First-principles data

Formula  Symmetry  Case  Functional  Remark  Result
α-quartz SiO2  P3221  B on Si's site next to a vacancy of O, net spin 0 μB at charge +1 and 1 μB at charge 0, in a metastable form at charge 0  r2SCAN + one-dimensional multiphonon theory with HSE06 coupling  one vibration describes it poorly; from an extrapolated curve; near or past the s-wave limit, so it only shows fast capture; such values missed their lab check badly, and real capture can be far faster  direct multiphonon capture cross-section at 300 K (electron capture at charge +1) 2.5e-15 cm²
monoclinic HfO2  P21/c, No. 14  Os dopant on a Hf site (OsHf), net spin 1 μB at charge +3 and 2 μB at charge +2  HSE06 + one-dimensional multiphonon theory  the host also self-traps holes; the repulsion is overstated; such values missed their lab check badly, and real capture can be far faster  direct multiphonon capture cross-section at 300 K (hole capture at charge +2) 1.3e-23 cm²; direct multiphonon capture cross-section at 450 K (hole capture at charge +2) 7.6e-23 cm²; direct multiphonon capture coefficient at 300 K (hole capture at charge +2) 8.3e-17 cm³/s; activation energy of the capture cross-section near 300 K (hole capture at charge +2) 0.13 eV
beta-Si3N4  P63/m  P on Si's site next to interstitial H, net spin 0 μB at charge 0 and 1 μB at charge -1  r2SCAN + one-dimensional multiphonon theory with HSE06 coupling  it has rearranged away from the named sites; one charge is never the lowest (negative U); from an extrapolated curve; such values missed their lab check badly, and real capture can be far faster  direct multiphonon capture cross-section at 300 K (electron capture at charge 0) 1.3e-15 cm²
baddeleyite (ZrO2)  -  Re dopant on a Zr site (ReZr), net spin 1 μB at charge -4 and 0 μB at charge -5  HISS + one-dimensional multiphonon theory with HSE06 coupling  one charge is never the lowest (negative U); an unsure charge correction; the repulsion is overstated; such values missed their lab check badly, and real capture can be far faster  direct multiphonon capture cross-section at 300 K (electron capture at charge -4) 1.2e-21 cm²
GaN  -  vacancy–Si complex (VN–SiGa), net spin 1 μB at charge +1 and 0 μB at charge 0  HISS + one-dimensional multiphonon theory with HSE06 coupling  the pair isn't bound at some charges; other routes probably dominate; such values missed their lab check badly, and real capture can be far faster  direct multiphonon capture cross-section at 300 K (electron capture at charge +1) 9.2e-16 cm²
Si  -  F–Au complex (F_i–Au_Si), net spin 1 μB at charge +1 and 2 μB at charge 0  DD-r2SCAN + one-dimensional multiphonon theory with HSE06 coupling  it has rearranged away from the named sites; the spin is unsure; from an extrapolated curve; other routes probably dominate; such values missed their lab check badly, and real capture can be far faster  direct multiphonon capture cross-section at 300 K (hole capture at charge 0) 2.8e-16 cm²
InGaZnO4  P2/m  interstitial F, with its cations ordered, net spin 3 μB at charge +2 and 2 μB at charge +1, in a metastable form at charge +1  HISS + one-dimensional multiphonon theory with HSE06 coupling  the same atoms are lower as another defect; from an extrapolated curve; other routes probably dominate; such values missed their lab check badly, and real capture can be far faster  direct multiphonon capture cross-section at 300 K (electron capture at charge +2) 1.1e-22 cm²
4H-SiC  P63mc  interstitial Pt, net spin 0 μB at charge 0 and 1 μB at charge -1  r2SCAN + one-dimensional multiphonon theory with HSE06 coupling  other routes probably dominate; such values missed their lab check badly, and real capture can be far faster  direct multiphonon capture cross-section at 300 K (hole capture at charge -1) 2.8e-24 cm²
beta-Ga2O3  C2/m  Ni on Ga's site, on the Ga site with 6 O neighbours at a mean 2.00 Å, net spin 0 μB at charge +1 and 1 μB at charge 0  r2SCAN + one-dimensional multiphonon theory with HSE06 coupling  from an extrapolated curve; other routes probably dominate; such values missed their lab check badly, and real capture can be far faster  direct multiphonon capture cross-section at 300 K (electron capture at charge +1) 2.7e-19 cm²